Computed values

HISS gives Ga$_2$Al$_2$TeS$_3$Se$_2$ (space group P1) a formation energy referenced to the Cm phases of GaAlS$_2$Se and GaAlTe$_2$Se of 15.05 meV/atom.